Calculated properties

Crystal; Theory; Remark; Activation barrier from the adsorbed reactant [eV]; Energy of the transition state relative to the gas-phase reactant [eV]
TaCl5(ads) → TaCl4(ads) + Cl(ads) on ε-TaN(10-11) (N termination); optB88-vdW//rev-vdW-DF2; "the same calculation in rev-vdW-DF2 missed its lab check; it probably has a faster way to split"; 0.01; -4.23